DFT results

[r2SCAN] intermetallic WPt9Al2 (P4/mmm), neutral platinum monovacancy (V_Pt), site 2e at 0 0.5 0.5, Pt-rich: energy of formation = 1.35 eV